LuFe₂O₄ (space group P2/m, #10) was studied in r2SCAN+U, where its formation enthalpy equals -2.42 eV per atom. BeP₂O₆ (beryllium polyphosphate) (space group C2, #5) was studied in PBE0, where its formation enthalpy equals -2.42 eV per atom. ThO (thorium(II) oxide) (space group Fm3̄m, #225) was studied in DFT-r2SCAN, where its formation enthalpy equals -2.81 eV per atom. Cd₂AuInTe₄ (space group I4̄2m, #121) was studied in r2SCAN+rVV10, where its formation enthalpy equals -0.37 eV per atom. Within DFT-r2SCAN, ZrTiCuAs (space group P4/nmm) is found to have a formation enthalpy of -0.57 eV per atom. Within DFT-PBE, Cs₂SiTe₃ (space group C2/m, #12) is found to have a formation enthalpy of -0.66 eV per atom. Sr₂MnTiO₆ (space group Fm3̄m, #225) was studied in DFT-r2SCAN, where its formation enthalpy equals -3.05 eV per atom. CsGaS₂ (space group I4̄2d, #122) was studied in DFT-PBE, where its formation enthalpy equals -1.00 eV per atom. Within r2SCAN+U, Ba₄La₂Ni₃O₁₀ (space group Fmmm, #69) is found to have a formation enthalpy of -2.52 eV per atom. Within DFT-r2SCAN, Cr₂ReSi₆ (space group I4/mmm, #139) is found to have a formation enthalpy of -0.24 eV per atom. LiRh6B (space group R-3) was studied in DFT-r2SCAN, where its formation enthalpy equals -0.11 eV per atom. Within DFT-PBE, MgRu (space group Pm-3m) is found to have a formation enthalpy of 0.27 eV per atom.